Q: What does rev-vdW-DF2 give for CH3C/Mo5Si3(110) adlayer system with Si termination (supercell area of 1.01 nm²)?
A: The work function (6.0 per nm²) is 3.93 eV, the mean Bader charge per adsorbate (6.0 per nm²) is -1.32 e, the work function (7.0 per nm²) is 3.86 eV, the mean Bader charge per adsorbate (7.0 per nm²) is -1.37 e, the work function (8.0 per nm²) is 3.80 eV and the mean Bader charge per adsorbate (8.0 per nm²) is -1.40 e.

Q: What does HSE06 on r2SCAN+rVV10 geometries give for tetragonal ZrO2:Ti (P42/nmc, Ti at 12.5% of cations) (lattice-matched to the polar phase's (111) plane under +2% biaxial strain, own minimum-energy orientation, cation disorder from a single Zr28Ti4O64 SQS) (remark: not checked against measurements; the tetragonal cell is distorted, and is tetragonal only on average)?
A: The calculated band gap (counting any defect levels) is 4.84 eV.

Q: What does r2SCAN+rVV10 give for the reaction Si-C + NH3 → Si-NH2 + H-C of one molecule with one Si-C bond in organosilicate glass (SiCOH) with CH2 as a quarter of its bridges (modelled as Si32C16O48H32) (at one 1.88 Å bond picked for a low transition state, with the attacked Si bonded to 1 O and 3 C, and the leaving C to 2 H and 2 Si at angles of 103°, 112° and 120° to the bond) (remark: this method missed its lab check on reaction energies; the glass is a bond-switching model)?
A: The reaction energy (from the free gas and the empty glass, negative if favourable) is -0.40 eV.

Q: What does HSE06 ΔSCF give for a Si atom (bonded to 1 N at 1.63 Å and 3 O at 1.64 to 1.67 Å; 1.6 Å from the defect's centre; 2.2 Å into the amorphous SiO2 from the interface) at an N dangling bond (backed by two Si) (charge -1; 1.8 Å into the amorphous SiO2 from the interface) in a stack of crystalline Si(001) with a nitrided SiO2 overlayer (remark: atoms' shifts narrowly missed their lab check; one small model of the interface; the frozen core made Si's shifts 12% too large in test molecules)?
A: The core-level Si 2p binding-energy shift (relative to the same atom without the defect) is -1.72 eV.

Q: What does r2SCAN on r2SCAN+rVV10 geometries give for a surface O atom (bonded to Si, and to Hf of the adsorbate; 0.1 Å above the adsorbate-free surface's top heavy atom) beside the adsorbed product of the step O-Hf(MeCp)2(OMe)* + H2O + H2O → O-Hf(MeCp)2(OH)* + MeOH + H2O (earlier: Hf(MeCp)2Me(OMe) binds at O-H and loses Me as CH4) on α-cristobalite SiO2(101) slab with single (Q3) silanols at a coverage of 4.9 nm⁻² (coverage 0.61 × 10¹⁴ cm⁻²) (remark: the product may have lower forms)?
A: The Bader charge of O (ground state) is -1.46 e and the Bader charge of O (with the core hole, counting its charge) is -0.84 e.

Q: What does ωB97X-D3(BJ) give for the transition state of the gas-phase reaction Hf(CH3O)(MeCp)2(CH3) + Si(NH2)4 → Hf(NHSi(NH2)3)(CH3O)(MeCp)(CH3) + MeCpH (singlet path; second reactant: a molecular model of an amino group; surface modeled: silicon nitride; MeCpH: 1-methylcyclopentadiene) (remark: another of the model's groups binds in the highest saddle, which may lie too low)?
A: The Hf-C distance (breaking bond) is 3.31 Å, the Hf-C Mayer bond order (breaking bond) is 0.34, the H-N distance (breaking bond) is 1.35 Å, the H-N Mayer bond order (breaking bond) is 0.35, the Hf-N distance (forming bond) is 2.25 Å and the Hf-N Mayer bond order (forming bond) is 0.62.

Task: estimate the r²SCAN result for a freestanding 0.67 nm (111) film of niobium metal in Im-3m (7 ML, T = 300 K, I ∥ [1-21]) (remark: not checked against measurements; magnetic here, unlike the bulk, perhaps spuriously; functionals differ widely on its moments).
Answer: ballistic conductance per width (Fermi level shifted by -0.2 eV) 5.88 G₀/nm, ballistic conductance per width (Fermi level shifted by -0.1 eV) 4.25 G₀/nm, ballistic conductance per width (Fermi level shifted by +0.1 eV) 4.71 G₀/nm and ballistic conductance per width (Fermi level shifted by +0.2 eV) 4.65 G₀/nm

Task: estimate the HSE06 result for Na at an interstitial site (Na(i)) in monoclinic hafnium dioxide (at the lowest point of the migration energy curve) (remark: a rival form or path lies close; not checked against measurements).
Answer: relaxation volume (charge +1, Fermi level at the valence band top) 7.5 Å³ and relaxation volume (charge +1, Fermi level at the conduction band bottom) 7.6 Å³

Task: estimate the PBE0-D3(BJ)//ωB97X-D3(BJ) result for the gas-phase dissociation Zr(MeCp)2(OMe) → Zr(MeCp)2 + OCH3 (remark: not checked against measurements).
Answer: bond dissociation energy at 0 K 4.59 eV

Q: What does r²SCAN give for substitutional Ti (TiSi) in elemental silicon (lowest-energy configuration for each charge state)?
A: The isotropic principal value of the elastic dipole (positive if it expands the crystal) (charge 0) is 5.6 eV.

Q: What does r²SCAN give for a Zn atom (bonded to 4 O; 2.71 Å from the defect) at interstitial H (charge -1; as H on metal; nearest metals Ga at 1.7 Å, In at 1.8 Å, Zn at 2.7 Å, In at 3.2 Å and In at 3.3 Å) in a-InGaZnO (In:Ga:Zn = 3:1:1) (remark: not checked against measurements; a learned potential made the glass; usually not the lowest form at this charge; without the cell's charged background, about 0.2 eV higher per unit of positive charge; with the core hole its sign may differ)?
A: The initial-state Zn 1s binding-energy shift (relative to its element's mean in the defect-free film) is 0.11 eV and the initial-state Zn 1s binding-energy shift (relative to the same atom without the defect) is 0.01 eV.

Task: estimate the r²SCAN result for an O atom (bonded to 2 Ga and 2 Zn; 3.23 Å from the defect) at interstitial H (charge +1; as a hydroxyl; nearest metals Zn at 2.4 Å, Zn at 2.5 Å, Zn at 2.7 Å, Ga at 2.9 Å and In at 2.9 Å) in amorphous In-Ga-Zn oxide (In:Ga:Zn = 1:3:6) (remark: such values missed their lab check; a learned potential made the glass).
Answer: quadrupole coupling C_Q of ¹⁷O 2.68 MHz and field-gradient asymmetry η 0.57

Task: estimate the a collision-limit estimate on ωB97M-V//PBE0-D3(BJ) result for the gas-phase reaction ZnH(NMe2) → Zn(NMe2) + H (remark: not checked against measurements).
Answer: log10 of an upper bound on the high-pressure rate constant in s⁻¹ (200 °C) -21.3, log10 of an upper bound on the high-pressure rate constant in s⁻¹ (300 °C) -14.6 and log10 of an upper bound on the high-pressure rate constant in s⁻¹ (400 °C) -9.9

Task: estimate the r2SCAN+rVV10 result for Zr on Ge's site in Ge4Se3S in P-1 (an ordered alloy, on the 2i site with 1 S + 2 Se neighbours at a mean 2.53 Å).
Answer: distance from the Zr atom to its nearest neighbour, S (charge +2) 2.58 Å, displacement of the Zr atom from the lattice site (charge +2) 0.47 Å, distance from the Zr atom to its nearest neighbour, S (charge +1) 2.60 Å, displacement of the Zr atom from the lattice site (charge +1) 0.43 Å, distance from the Zr atom to its nearest neighbour, S (charge 0) 2.58 Å and displacement of the Zr atom from the lattice site (charge 0) 0.47 Å

Q: What does r2SCAN+rVV10 give for charge-compensated Ba-doped tetragonal Hf0.5Zr0.5O2 (P42/nmc) with Ba on 3.12% of cation sites and vacancies on 1.56% of O sites (lattice-matched to the polar phase's (001) plane under -2% biaxial strain, own minimum-energy orientation, cation disorder from a single Zr16Hf15BaO63 SQS) (remark: not checked against measurements; the tetragonal cell is distorted, and is tetragonal only on average)?
A: The shortest edge of the pseudocubic cell is 4.942 Å, the middle edge of the pseudocubic cell is 5.167 Å and the longest edge of the pseudocubic cell is 5.196 Å.

Task: estimate the PBEsol with a finer k-mesh on r2SCAN+rVV10 geometries result for an MFM capacitor at 0 V (ferroelectric: tetragonal P4mm BaTiO3 (001), both electrodes: Al (001)) (17 cation planes thick, ending in TiO2, fcc Al strained to fit the film, abrupt single-domain model) (remark: the same calculation in HSE06 missed its lab check; carriers spilled into the film in r2SCAN+rVV10, so barriers and fields reflect a pinned band edge, not the interface).
Answer: electron barrier (interface that the polarization points away from) -0.18 eV, electron barrier (interface that the polarization points toward) -0.20 eV, hole barrier (interface that the polarization points away from) 1.99 eV and hole barrier (interface that the polarization points toward) 2.01 eV